H-substituted anatase TiO2 (I41/amd) ([H] = 1.8×10²¹ cm⁻³, 3.12% of O sites), periodic array of neutral dopants, at the undoped r2SCAN lattice, no spin-orbit coupling by r2SCAN (remark: the same calculation in HSE06 missed its lab check) => optical mass for the same number of electrons added to the frozen bands of the undoped host 1.11 m₀, bare plasma frequency ω_p of the pristine host under rigid-band n-type doping to the same carrier density 1.51 eV
AlP (F-43m) with S replacing 3.12% of the P atoms (7.6×10²⁰ cm⁻³), periodic array of neutral dopants, at the undoped r2SCAN lattice, no spin-orbit coupling by r2SCAN (remark: the same calculation in HSE06 missed its lab check) => optical mass for the same number of electrons added to the frozen bands of the undoped host 0.422 m₀, bare plasma frequency ω_p of the pristine host under rigid-band n-type doping to the same carrier density 1.58 eV
bulk BP (F-43m) in which Be substitutes for 6.25% of the B (N_Be = 2.7×10²¹ cm⁻³), periodic array of neutral dopants, at the undoped r2SCAN lattice, no spin-orbit coupling by HSE06 on r²SCAN geometries (remark: this method missed its lab check) => optical effective mass m*_opt (undoped host, rigid bands, same hole concentration) 0.442 m₀, unscreened ħω_p (undoped host, rigid bands, same hole concentration) 2.89 eV
bulk GaP (F-43m) in which Ge substitutes for 6.25% of the P (N_Ge = 1.5×10²¹ cm⁻³), periodic array of neutral dopants, at the undoped r2SCAN lattice, no spin-orbit coupling by TASK on r²SCAN geometries (remark: the same calculation in HSE06 missed its lab check) => optical effective mass m*_opt (undoped host, rigid bands, same hole concentration) 0.461 m₀, unscreened ħω_p (undoped host, rigid bands, same hole concentration) 2.15 eV